With PET-OMAD-S (machine-learned potential), we obtain for HfMoSi₄ (space group #67) an isotropic shear modulus μ (Hill approximation) of 94.08 GPa, an isotropic Young's modulus in the Voigt–Reuss–Hill (VRH) scheme of 235.9 GPa, a ν_VRH of 0.254, a speed of sound (longitudinal, polycrystalline) of 6.226 km/s, a shear sound speed (polycrystalline) of 3.576 km/s and a θD^el of 484.4 K.
Calculations on a sheet of WS₂ (+2% biaxial strain in its plane) with DFT-HSE06 yield a calculated band gap of 2.03 eV.
With HSE06@PBE, we obtain for Al₃As₂Sb (space group #119) (-0.75% uniaxial strain along [001]) a calculated lowest direct band-gap energy E_dir of 1.898 eV.
With AM05, we obtain for TiCoNiSi₆ (space group #156) (remark: doubtful: the average over energy may be far from the value at the Fermi level itself, and can even change the other way) an average DOS within approximately ±0.2 eV of the Fermi level of 0.250 states/eV per atom.
With DFT-PBE, we obtain for WSnC₂ (space group #156) an average DOS within approximately ±0.2 eV of the Fermi level of 0.256 states/eV per atom and a mean carrier speed at the Fermi energy of 5.199 10⁵ m/s.
Calculations on a sheet of ordered W₀.₅Mo₀.₅Se₁.₅Te₀.₅ (-1.5% uniaxial strain along a shortest lattice vector) with GLLB-SC yield a calculated lowest direct band-gap energy E_dir of 1.947 eV.
Calculations on RbGeBr₂I (space group #123) with PBE+SOC yield a lowest zone-center optical phonon frequency (negative if imaginary) of -92.61 cm-1.
Calculations on Hf18Co5Sn3Si (space group Pm) with DFT-PBE yield an E_f of -0.36 eV per atom.
Calculations on ordered CuIn₀.₅Al₀.₅Te₂ (space group #82) with SevenNet-l3i5+D3(BJ) (machine-learned potential) yield an E_f of -0.23 eV per atom.
Calculations on ordered Zn₀.₅Cd₀.₅O (space group #123) with DFT-PBEsol yield a V/N of 11.5 Å³ per atom.
Calculations on SnSrHf₂O₆ (space group #25) with DFT-PBE (remark: doubtful) yield a c-axis lattice parameter of 4.238 angstrom.
With MACE-MPA-0 (machine-learned potential), we obtain for Fe₃Co₂Ni₂ (space group #8) (+4.5% biaxial strain in the (010) plane) a total energy per atom referenced to zero strain of 42.80 meV atom⁻¹ and an average in-plane stress (σxx + σyy)/2 (tensile > 0) of 11.90 GPa.